Computed values

Task: estimate the HSE result for SrIn4 [I4/mmm].
Answer: density of states within about 0.2 eV of the Fermi level 0.211 states/eV per atom